DFT results

1. the gas-phase protolysis NbBr5 + CH3CH(CH3)OH → Nb(CH3CH(CH3)O)Br4 + HBr: transition-state theory with Eckart tunneling on r2SCAN-D4//ωB97X-D3(BJ) (remark: the same calculation in ωB97M-V missed its lab check on rates; overstated, as the saddle lies below the reactants) log₁₀ of the rate coefficient in cm³ molecule⁻¹ s⁻¹ at 100 °C in the high-pressure limit -13.4, log₁₀ of the rate coefficient in cm³ molecule⁻¹ s⁻¹ at 200 °C in the high-pressure limit -13.9, log₁₀ of the rate coefficient in cm³ molecule⁻¹ s⁻¹ at 300 °C in the high-pressure limit -14.2, log₁₀ of the rate coefficient in cm³ molecule⁻¹ s⁻¹ at 400 °C in the high-pressure limit -14.4
2. a-Ga-Zn-O (cation ratio Ga:Zn = 1:5), Ga atom (bonded to 4 O; 3.30 Å from the defect) at interstitial H (charge -1; as a hydroxyl; nearest metals Zn at 2.4 Å, Zn at 2.5 Å, Zn at 2.5 Å, Zn at 2.8 Å and Zn at 3.1 Å): r2SCAN (remark: not checked against measurements; a learned potential made the glass; it may ionize in a larger cell; metals trap two of the electrons, and in HSE06 such forms are almost never as stable as charge +1; without the cell's charged background, about 0.2 eV higher per unit of positive charge; with the core hole its sign may differ) Ga 1s binding energy shift without final-state effects, relative to the Ga average in the defect-free film -0.09 eV, Ga 1s binding energy shift without final-state effects, relative to the same atom in the absence of the defect 0.02 eV
3. La on Si's site near the interface of SiO2 on Si0.75Ge0.25(001) strained to Si, a-SiO2 side, 1.7 Å from interface 1, site with 4 O nearest neighbors: HSE06 (remark: one site in one model) total spin magnetization in charge state -1 0.00 μ_B, d(La–O), shortest bond of the La atom, q = -1 2.181 angstrom, IAO partial charge on La (charge state -1) 1.25 e
4. ordered AlSb0.5As0.5 (#115), interstitial manganese atom, atomically ordered alloy: HSE06 (remark: a lower state may be missing; this method missed its lab check on levels) emission linewidth at 300 K for hole capture by the +1 charge state 0.25 eV